First-principles data

crystal, symmetry, method, result
LaNbO₄ (lanthanum niobate), "P2/c, monoclinic", r2SCAN, avg. Bader vol. (La) 17.5 Å^3; avg. Bader vol. (Nb) 9.7 Å^3; avg. Bader vol. (O) 13.9 Å^3
Ge3(BF4)F5, P21/c, r2SCAN+rVV10, avg. Bader vol. (Ge) 16.9 Å^3; avg. Bader vol. (B) 1.0 Å^3; avg. Bader vol. (F) 14.3 Å^3